Simulation summary

| crystal | space group | case | functional | average volume per atom [Å^3/atom] |
|---|---|---|---|---|
| TaPt2S3Se3 | Cm | +1.2% biaxial strain in the (100) plane | r²SCAN+D3(BJ) | 21 |
| Co₂Cu₃NiAl₆ | Pm | +3% uniaxial strain parallel to [001] | PET-OMat-S (machine-learned potential) | 13 |
| Ba₂SrO₃ | C2/m | C2 site ordering | rigid-ion Morse (force field) | 19 |
| BaLuCuCoO₅ | P4mm | - | DFT (r2SCAN) | 12 |
| Ba₂Mg₂AgAu₃Zn₂ | C2 | - | DFT (PBEsol) | 23 |
| ordered In₀.₅Ga₀.₅N | Pmc2₁ | - | TPSS | 14 |
| InAl₅As₄P₂ | P3m1 | P = 4 GPa | MACE-MPA-0+D3(BJ) (machine-learned potential) | 22 |
| Pb4CdTe5 | C2/m | - | DFT (PBEsol) | 32 |
| Rb₂GeBr₂I₂ | I4/mmm | - | DFT (PBEsol) | 38 |
| FeNi₅ | P6̄2m | - | DFT (PBEsol) | 11 |
| Mg₄Zn₂S₃Te₃ | P3m1 | P = 3 GPa | SevenNet-0 (machine-learned potential) | 25 |
| C₁₄H₁₈Br₂At₂N₂ | P1̄ | -1.5% uniaxial strain parallel to [100] | DFT (r2SCAN) | 13 |